Calculations on an otherwise bare anatase TiO₂(101) slab carrying 2.6 adsorbed HF per nm² (1.16 nm² cell) with rev-vdW-DF2//r²SCAN+rVV10 yield a vacuum-level shift ΔE_vac from the unmodified surface, with the slab-interior potential as reference of 0.04 eV.

With harmonic transition-state theory on optB88-vdW//rev-vdW-DF2, we obtain for the reaction CoH(PF₃)₄* + H* → Co(PF₃)₄* + H₂* on Si-terminated CoSi₂(111) (remark: the same calculation in rev-vdW-DF2 missed its lab check on barriers; probably too high; only an estimate, as no saddle converged) a log10 of the site-normalized forward rate constant in s⁻¹ at unit coverages, 200 °C of 0.2, a log10 of the site-normalized forward rate constant in s⁻¹ at unit coverages, 300 °C of 3.0 and a log10 of the site-normalized forward rate constant in s⁻¹ at unit coverages, 400 °C of 4.9.

Calculations on the gas-phase reaction [BMe2Br]2 → 2 BMe2Br with ωB97M-V//PBE0-D3(BJ) (remark: not checked against measurements; the dimer is a loose pair) yield a ΔH_diss(298 K) of 15.0 kJ mol⁻¹, a ΔG_rxn at 298 K and 1 bar of -30 kJ mol⁻¹, a ΔG_rxn at 500 K and 1 bar of -66 kJ mol⁻¹ and a ΔG_rxn at 700 K and 1 bar of -102 kJ mol⁻¹.

Calculations on the reaction RuCp2* → Ru(Cp)* + (Cp)* on Ru(0001) precovered with 7.5 NH per nm² (1.59 nm² cell) with RPBE//rev-vdW-DF2 (remark: the barrier may be too high, as the path starts above the reactants' lowest state; DFT didn't follow the whole path; it binds differently on the clean surface; the clean surface's value is doubtful) yield a difference in gas-referenced transition-state energy between the covered and clean surfaces (covered − clean) of 1.43 eV.

Calculations on the Cu–Os pair (neutral atoms, isolated) (lowest electronic state found, positive if the Os end is positive) with scalar-relativistic r²SCAN yield an electric dipole moment μ(r = 0.35 Å) of -0.48 D, an electric dipole moment μ(r = 0.4 Å) of 1.27 D, an electric dipole moment μ(r = 0.45 Å) of 2.50 D, an electric dipole moment μ(r = 0.5 Å) of 3.78 D, an electric dipole moment μ(r = 0.6 Å) of 2.68 D and an electric dipole moment μ(r = 0.7 Å) of 3.05 D.

Calculations on an O atom (bonded to 2 In and 1 Zn; 3.93 Å from the defect) at an O vacancy holding one H (charge +1; as H on metal; the missing O was bonded to 1 In, 1 Ga and 1 Zn; nearest metals Zn at 1.9 Å, In at 2.1 Å, Ga at 2.7 Å, Zn at 3.4 Å and Zn at 3.4 Å) in underdense amorphous InGaZnO₄ of density 5.53 g/cm³ with LAK on r²SCAN geometries (remark: such values missed their lab check; a learned potential made the glass; includes a lasting rearrangement of the glass; the sign means little, as η is near 1) yield an electric quadrupole coupling constant C_Q of the O-17 nucleus of -3.86 MHz.

Calculations on AlCl₃ adsorbate on Si(111) with a complete Si–H termination layer (coverage 0.87 per nm², intact) with RPBE-D3//r²SCAN+rVV10 (remark: not checked against measurements; counts from the monomer, though the vapour can be largely dimers) yield an adsorption energy, defined as E(adsorbate/surface) − E(surface) − E(free adsorbate) of -0.61 eV.

With DD-PBE0 on HSE06 geometries, we obtain for Ga on Al's site in alpha-Al2O3 (space group R-3c) (charge +1, spin 1/2, about C1 symmetry, nucleus: Al with 6 O at 1.83 to 2.03 Å, 2.03 Å from the atom with the most spin) (remark: the isotropic part lacks core polarization) a ²⁷Al isotropic hyperfine coupling constant of -8.19 MHz and a ²⁷Al anisotropic hyperfine constant b (A∥ = a + 2b) of 0.78 MHz.

Calculations on the reaction [C2H3O2]* + Hf(MeCp)2Me2 → Me* + [C2H3O2]Hf(MeCp)2Me (Hf(MeCp)2Me2 = dimethylbis(methylcyclopentadienyl)hafnium) at a full inhibitor layer of acetic acid (bound by AcOH + OH* → C2H3O2* + H2O; 3.4 per nm²) on amorphous SiO₂ with 4.1×10¹⁴ OH/cm² (1.45 nm² cell) with optB88-vdW//r²SCAN+rVV10 (remark: not checked against measurements; one patch of a glass that a learned potential made; the slab has a lower form) yield an adsorbed-product state energy with respect to the isolated reactants of -1.78 eV.

With DFT-r2SCAN, we obtain for an O atom (bonded to 3 Al at 1.78 to 1.88 Å; 5.2 Å into the amorphous Al2O3 from the electrode's outer plane) in a stack of W/a-Al₂O₃/W junction with (110)-oriented electrodes (remark: one small model of the interface; the stack has a lower, rebuilt form) a ground-state net Bader charge on the oxygen atom of -1.73 e and an electron gain Δn at the core-hole site (bands within ~1 eV of EF) of 0.00.

Calculations on an O atom (bonded to 2 In and 1 Zn; 2.29 Å from the defect) at an O vacancy (charge +2; the missing O was bonded to 1 In, 1 Ga and 2 Zn; nearest metals Zn at 1.7 Å, Zn at 2.1 Å, Ga at 2.3 Å, In at 2.7 Å and Zn at 3.1 Å) in amorphous mixed oxide of indium, gallium and zinc in the atomic proportions 1:1:4 with DFT-r2SCAN (remark: not checked against measurements; a learned potential made the glass; without the cell's charged background, about 0.2 eV higher per unit of positive charge; with the core hole its sign may differ) yield a ΔEB(O 1s, initial state) with respect to the pristine-film O average of -0.65 eV and an initial-state O 1s core-level shift (CLS) from the same atom's binding energy in the pristine structure of -0.02 eV.

With rev-vdW-DF2, we obtain for SiH₄ on Mo(111) (remark: some starts fell apart, so it may be short-lived) a shortest Si-Mo distance (adsorbate Si, surface Mo) of 2.61 Å, a shortest H-Mo distance (adsorbate H, surface Mo) of 1.84 Å and a longest silicon-hydrogen bond length in the adsorbate of 1.81 Å.

Calculations on interstitial Co in m-hafnium oxide (charge +1, spin 1, about Ci symmetry, nucleus: Hf with 7 O at 2.08 to 2.26 Å and 1 Co at 2.48 Å, 2.48 Å from the atom with the most spin, mean of 2 alike) with PBEsol on HSE06 geometries yield a N↑ − N↓ in the atom's Voronoi cell of -0.023 electrons.

With ωB97M-V//PBE0-D3(BJ), we obtain for the gas-phase reaction Ta(CF3)Cl4 → TaCl4 + CF3 a BDE_298 of 198.0 kJ mol⁻¹, a ΔG_rxn at 298 K and 1 bar of 144 kJ mol⁻¹, a ΔG_rxn at 500 K and 1 bar of 107 kJ mol⁻¹ and a ΔG_rxn at 700 K and 1 bar of 72 kJ mol⁻¹.

With scalar-relativistic PBE0, we obtain for the Kr–Ta pair (neutral atoms, isolated) (lowest electronic state found, classical scattering by the repulsive part of the potential, by centre-of-mass energy) (remark: not checked against measurements) a momentum-transport cross section for collisions at 100 eV of 5.11 Å², a momentum-transport cross section for collisions at 300 eV of 3.21 Å², a momentum-transport cross section for collisions at 1000 eV of 1.78 Å² and a momentum-transport cross section for collisions at 3000 eV of 0.989 Å².

Calculations on electron-impact ion-pair formation from gas-phase (CF₃)₂CHOH yielding rearranged CF₃CHCF₃⁺ and the OH⁻ anion (parent molecule: hexafluoroisopropanol) with ωB97M-V//ωB97X-D3(BJ) (remark: not checked against measurements) yield a thermochemical reaction threshold ΔE(0 K) of 11.63 eV.